Calculated properties

bare Cu2O(111), surface Cu atom (bonded to O, and to I of the adsorbate; 0.6 Å below the adsorbate-free surface's top heavy atom; one of 2 alike) beside reacted SiH2I2 (split into H2ISi (on Cu and O) and I (on Cu)), coverage 0.81 per nm²
functional: HSE06 ΔSCF on r2SCAN+rVV10 geometries
remark: its lab check passed, but had no case like this; another termination may be more stable; the surface is metastable, as it has a lower form; includes a rearrangement of the slab; its calibration, in a metal, may not carry over; other products may be lower; less sure for a transition metal in a compound
Cu 2p3/2 BE (vs. E_vac of the adsorbate-free surface, one-point calibration to experiment): 937.91 eV

bare Cu(111), surface Cu atom (bonded to 8 Cu, and to C and Al of the adsorbate; 0.1 Å above the adsorbate-free surface's top heavy atom) beside the adsorbed product of the step AlMe* → Al* + Me* (earlier: AlMe3 monomer dissociates at its bond to Me, then the fragment gives Me to the face), coverage 1.14 per nm²
functional: r2SCAN ΔSCF on r2SCAN+rVV10 geometries
remark: its lab check passed, but had no case like this; the product may have lower forms
Cu 2p3/2 BE (vs. E_F, one-point calibration to experiment): 932.77 eV
ΔE_B(Cu 2p3/2) relative to the substrate line: -0.03 eV
initial-state term of ΔE_B(Cu 2p3/2) relative to the substrate line: -0.04 eV
final-state contribution to the Cu 2p3/2 core-level shift relative to the substrate peak: 0.01 eV